Within r2SCAN, LaPS [Pnma] is found to have an rms displacement of S along the a axis at 298 K of 0.092 Å, a root mean square displacement (RMSD) of S along the crystallographic b axis at 298 K of 0.076 Å and a u_rms,∥c(S, 298 K) of 0.078 Å.
Within r2SCAN+rVV10, orthorhombic BaSm₂S₄ [No. 62] is found to have an rms displacement of Ba along the a axis at 298 K of 0.098 Å, a root mean square displacement (RMSD) of Ba along the crystallographic b axis at 298 K of 0.088 Å, a u_rms,∥c(Ba, 298 K) of 0.097 Å, an rms displacement of Sm along the a axis at 298 K of 0.095 Å, a root mean square displacement (RMSD) of Sm along the crystallographic b axis at 298 K of 0.080 Å and a u_rms,∥c(Sm, 298 K) of 0.089 Å.
Within r2SCAN, orthorhombic In₂SnO₅ [No. 63] is found to have an rms displacement of In along the a axis at 298 K of 0.067 Å, a root mean square displacement (RMSD) of In along the crystallographic b axis at 298 K of 0.064 Å, a u_rms,∥c(In, 298 K) of 0.069 Å, an rms displacement of Sn along the a axis at 298 K of 0.066 Å, a root mean square displacement (RMSD) of Sn along the crystallographic b axis at 298 K of 0.062 Å and a u_rms,∥c(Sn, 298 K) of 0.056 Å.
trigonal Sr₃Al₂TiO₉ [No. 164] was studied in r2SCAN, where its u_rms,∥c(O, 298 K) equals 0.077 Å and its 298 K rms displacement ⟨u_⊥c²⟩^(1/2) of oxygen atoms equals 0.077 Å.
Within r2SCAN+rVV10, monoclinic PdSiS₃ [No. 12] is found to have an rms displacement of S along the a axis at 298 K of 0.144 Å, a root mean square displacement (RMSD) of S along the crystallographic b axis at 298 K of 0.087 Å and a u_rms,∥c(S, 298 K) of 0.111 Å.
Within r2SCAN, orthorhombic Nd₂SiO₄Se [No. 57] is found to have an rms displacement of O along the a axis at 298 K of 0.076 Å, a root mean square displacement (RMSD) of O along the crystallographic b axis at 298 K of 0.079 Å, a u_rms,∥c(O, 298 K) of 0.078 Å, an rms displacement of Se along the a axis at 298 K of 0.089 Å, a root mean square displacement (RMSD) of Se along the crystallographic b axis at 298 K of 0.105 Å and a u_rms,∥c(Se, 298 K) of 0.089 Å.
Within r2SCAN, Ca3Al3TaSi2O14 [P321] is found to have a u_rms,∥c(Si, 298 K) of 0.069 Å, a 298 K rms displacement ⟨u_⊥c²⟩^(1/2) of silicon atoms of 0.074 Å, a u_rms,∥c(O, 298 K) of 0.085 Å and a 298 K rms displacement ⟨u_⊥c²⟩^(1/2) of oxygen atoms of 0.097 Å.
Within r2SCAN, orthorhombic Y₂Ni₂In [No. 65] is found to have an rms displacement of In along the a axis at 298 K of 0.102 Å, a root mean square displacement (RMSD) of In along the crystallographic b axis at 298 K of 0.081 Å and a u_rms,∥c(In, 298 K) of 0.109 Å.
Within r2SCAN, orthorhombic K₅ScO₄ [No. 59] is found to have an rms displacement of O along the a axis at 298 K of 0.134 Å, a root mean square displacement (RMSD) of O along the crystallographic b axis at 298 K of 0.129 Å and a u_rms,∥c(O, 298 K) of 0.127 Å.
Within r2SCAN, monoclinic Ba₂MoO₃F₄ [No. 9] is found to have an rms displacement of Ba along the a axis at 298 K of 0.096 Å, a root mean square displacement (RMSD) of Ba along the crystallographic b axis at 298 K of 0.098 Å, a u_rms,∥c(Ba, 298 K) of 0.098 Å, an rms displacement of Mo along the a axis at 298 K of 0.082 Å, a root mean square displacement (RMSD) of Mo along the crystallographic b axis at 298 K of 0.079 Å and a u_rms,∥c(Mo, 298 K) of 0.075 Å.
Li6Zr2O7 [C2/c] was studied in r2SCAN, where its rms displacement of O along the a axis at 298 K equals 0.095 Å, its root mean square displacement (RMSD) of O along the crystallographic b axis at 298 K equals 0.092 Å and its u_rms,∥c(O, 298 K) equals 0.093 Å.
Within r2SCAN, orthorhombic PbDyCuSe₃ [No. 62] is found to have an rms displacement of Cu along the a axis at 298 K of 0.119 Å, a root mean square displacement (RMSD) of Cu along the crystallographic b axis at 298 K of 0.134 Å, a u_rms,∥c(Cu, 298 K) of 0.137 Å, an rms displacement of Se along the a axis at 298 K of 0.103 Å, a root mean square displacement (RMSD) of Se along the crystallographic b axis at 298 K of 0.095 Å and a u_rms,∥c(Se, 298 K) of 0.101 Å.